Computed values

Task: estimate the r2SCAN+SOC result for the (100) surface of C1 Hf3 N2 Nb1 (I4mm) (film 11.2 angstroms in thickness) (remark: doubtful: it includes the strain energy of another functional's geometry).
Answer: specific surface energy 1.70 J/m2

Q: What does HSE06 give for Ga-site Cd (Cd_Ga) (next to 1 In, 1 S and 2 Se) in a sheet of Ga1 In3 S1 Se3 (1-in-4 replacement)?
A: The theoretical largest energy gap near the Fermi level is 1.041 eV, the theoretical HOMO-LUMO gap is 0.808 eV, the total spin moment per cell is 1 μ_B and the largest local spin magnetic moment μ_spin is 0.130 μ_B.

Task: estimate the r2SCAN result for In substituting for Hg (site 1 of 3) in Cd2Hg5Te7 (I-4m2) (1 in 10).
Answer: lattice parameter a 4.673 Å, length of lattice vector c 46.01 Å, ⟨d⟩ from the doped site to its 4 NNs 2.866 Å and change in cell volume per atom 1.201 %

Task: estimate the r2SCAN result for Nb substituting for Ti in Ti2RhPtGa2 (P-6m2) (16.7% Nb).
Answer: electronic density of states near the Fermi level (within about 0.4 eV) 0.550 states/eV per atom